LAK on r²SCAN geometries run on amorphous form of In2O3, In atom (bonded to 6 O at 2.18 to 2.29 Å), defect-free, quenched sample 5 (remark: such values missed their lab check, which had only other elements; a learned potential made the glass) finished: C_Q (e²qQ/h) of ¹¹⁵In = 171 MHz
HSE06 on r²SCAN geometries run on amorphous InGaZnO_x (In/Ga/Zn molar ratio 4/1/1), In atom (bonded to 5 O; to 6 O without the defect; 2.37 Å from the defect) at an O vacancy (charge +2; the missing O was bonded to 3 In; nearest metals In at 2.3 Å, In at 2.4 Å, In at 2.8 Å, In at 3.6 Å and In at 3.6 Å) (remark: such values missed their lab check, which had only other elements; a learned potential made the glass; includes a lasting rearrangement of the glass; the sign means little, as η is near 1) finished: C_Q (e²qQ/h) of ¹¹⁵In = 199 MHz
HSE06 on r²SCAN geometries run on amorphous InGaZnO_x (In/Ga/Zn molar ratio 10/1/1), In atom (neighbours O at 2.08, 2.10, 2.16 and 2.17 Å; H at 1.89 Å; nearest metal Ga at 3.22 Å; 1.89 Å from the defect) at two interstitial H from a split H2 (charge 0; as one H on metal and a hydroxyl; the metals nearest to either H are In at 1.9 Å, In at 2.0 Å, In at 2.5 Å, In at 2.6 Å and In at 2.7 Å) (remark: such values missed their lab check, which had only other elements; a learned potential made the glass; the sign means little, as η is near 1) finished: C_Q (e²qQ/h) of ¹¹⁵In = 216 MHz, quadrupolar asymmetry = 0.95
HSE06 on r²SCAN geometries run on a-InZnO (In:Zn = 2:1), In atom (bonded to 6 O; 3.50 Å from the defect) at an O vacancy holding two H (charge 0; as two H on metals; the missing O was bonded to 4 In; nearest metals In at 1.9 Å, In at 2.1 Å, In at 2.4 Å, In at 2.6 Å and In at 3.4 Å) (remark: such values missed their lab check, which had only other elements; a learned potential made the glass; the sign means little, as η is near 1) finished: C_Q (e²qQ/h) of ¹¹⁵In = 277 MHz